Simulation summary

Cs2RbCuF6 (space group Fm-3m, cubic) by r2SCAN+U → magnetic moment 0.0 μB/atom
Mo4N5 (space group C2/m, monoclinic) by r2SCAN → magnetic moment 0.0 μB/atom